Cu3Zr2 (P4/nmm, tetragonal) / PBEsol / bulk modulus: 135 GPa
NbIn3O4 (Imm2, orthorhombic) / r2SCAN / ΔEf: -1.69 eV/atom
Sb2S3 (P21/c), +1.6% biaxial strain in the (010) plane / rVV10 / strain energy per atom: 2.695 meV/atom / average in-plane stress (tensile positive): 0.994 GPa
PdNa2F6 (P-3m1, trigonal) / PBEsol / volume: 12.5 Å^3/atom
GaAu2Mg2 (C2/m, monoclinic) / PBEsol / volume: 18.6 Å^3/atom
Cu2MgSrGe2 (P-3m1, trigonal), constrained to the SrMgZn2Ge2 lattice / MS0 / DOS near EF (about ±0.2 eV): 0.471 states/eV per atom
Nb4S3Se2Te3 (P3m1, trigonal) / HSE06 / theoretical energy gap: 0.00 eV
Gd3MgO (R-3m, rhombohedral) / PBEsol / DOS near EF (about ±0.4 eV): 1.216 states/eV per atom / maximum local spin moment: 6.881 Bohr magnetons
Mn5Al3 (Im-3m) / PBEsol / net magnetization: 0.95 μ_B/atom
InAg2NaCl6 (R3, rhombohedral), (0001) plane strained biaxially by -1.5% / WC / volume: 23.4 Å^3/atom
CoAuS2 (P63/mmc, hexagonal) / PET-MAD-S 1.6 (machine-learned potential) / lowest optical phonon frequency at Γ (imaginary shown as negative): 46.13 1/cm
AlSe (aluminum monoselenide) (Fm-3m, cubic) / PBEsol+SOC / DOS near EF (about ±0.2 eV): 0.453 states/eV per atom / average vF: 8.673 10⁵ m/s
RbLaSnBr6 (P312), +2% biaxial strain in the (11-20) plane, other dimensions held / PBEsol / lowest optical phonon frequency at Γ (imaginary shown as negative): 18.40 1/cm / average electronic part of the relative permittivity: 3.332 / polarization-averaged long-wavelength refractive index: 1.825
Zr3N2 (R-3m, rhombohedral), pressurized to 3 GPa / r2SCAN / volume: 14.3 Å^3/atom
Pd3Sr2O5 (Cmmm, orthorhombic) / HSE06 (remark: doubtful) / theoretical energy gap: 0.79 eV
CaAl2O4 (monocalcium aluminate) (P21/m, monoclinic), (001) plane strained biaxially by -0.8% / PBEsol (remark: without LO-TO splitting) / highest phonon wavenumber at q = 0 (without LO–TO splitting): 759 1/cm
NbBiBa2O6 (C2/m, monoclinic), -0.8% [001] uniaxial strain / PBEsol / εs: 136.1
ordered Zr1.5Hf0.5N (Amm2, orthorhombic) / HSE06 (remark: doubtful: it includes the strain energy of another functional's geometry) / ΔEf: -1.33 eV/atom
CoTi2Na3O6 (C2/m, monoclinic) / PBEsol / maximum local spin moment: 2.114 Bohr magnetons / alloy formation enthalpy from the R-3m parent compounds NaCoO2 and NaTiO2: -93.13 meV/atom
ordered W0.5Mo0.5Ru (Pmmm, orthorhombic) / optB88-vdW / lowest optical phonon frequency at Γ (imaginary shown as negative): 84.07 1/cm
NbHfO4 (I41md, tetragonal) / r2SCAN / lowest optical phonon frequency at Γ (imaginary shown as negative): -34.25 1/cm
ZrAl2 (zirconium dialuminide) (P6/mmm, hexagonal), -1.5% [1-100] uniaxial strain / r2SCAN / volume: 17.8 Å^3/atom
Al2BAs3 (P3m1, trigonal), +1% [0001] uniaxial strain, lateral dimensions fixed / MS2 / theoretical energy gap: 0.94 eV
Ti2GeO (R-3m, rhombohedral) / HSE06 / DOS near EF (about ±0.2 eV): 0.518 states/eV per atom / average vF: 3.725 10⁵ m/s